| Formula | Symmetry | System | Method | Volume per atom [Å³/atom] |
|---|---|---|---|---|
| ScGe3O6H3 | R3m | external pressure of 3 GPa | PBEsol | 12.3 |